compound	space group	functional	remark	magnetic moment [Bohr magnetons per atom]
CCoMnSiSm	Amm2	r2SCAN meta-GGA	4f moments left out	0.00
BaHfSb2	R-3m	HSE06 hybrid DFT	-	0.00
Rb2NaGdCl6 (rubidium sodium gadolinium chloride)	I4/m	r2SCAN+rVV10	the magnetic order is undecided	0.70
SrLaTi2O6	Imm2	r2SCAN+U	-	0.10
Ge2LiN3	Cmc21	DFT (PBE)	-	0.00
DyPdGa2 intermetallic	Cmcm	DFT (PBE)	4f moments left out	0.00
Cr2BeB2 (chromium beryllium boride)	P4/mbm	r2SCAN meta-GGA	-	0.40
CaTiN2	Pmmn	DFT (PBE)	-	0.00
Rb2MgCrCl6 (rubidium magnesium chromium chloride)	I4/mmm	r2SCAN+U+rVV10	-	0.40
CsTbS2 (cesium terbium sulfide)	R-3m	r2SCAN meta-GGA	4f moments left out	0.00
Lu5Re2O12 (lutetium rhenium oxide)	C2/m	r2SCAN meta-GGA	-	0.00
AcAlCl6 (actinium aluminum chloride)	Cc	r2SCAN+rVV10	-	0.00
Cs2OsO4Cl2	R3m	r2SCAN+rVV10	-	0.00
double perovskite La2NiO6Ru	-	HSE06 hybrid DFT	-	0.40
RbAu2As	Pnma	r2SCAN meta-GGA	-	0.00
Mn5As2Se2	P-4m2	r2SCAN meta-GGA	the magnetic order is undecided	0.00
MgCuP	P63/mmc	r2SCAN meta-GGA	-	0.00
Mn2CuBe6 intermetallic	P-3m1	DFT (PBEsol)	the magnetic order is undecided	0.33
CaHgTl intermetallic	P63mc	r2SCAN meta-GGA	-	0.00
ScCoC (scandium cobalt carbide)	P42/mmc	r2SCAN meta-GGA	-	0.00
LiAlTi2O6 (lithium aluminum titanium oxide)	R3	r2SCAN meta-GGA	-	0.00
YbFe4Al8	I4/mmm	r2SCAN meta-GGA	-	0.58
MgBeH4 (magnesium beryllium hydride)	Cmcm	r2SCANh	-	0.00
Al3C3NSc2	P63/mmc	DFT (PBE)	-	0.00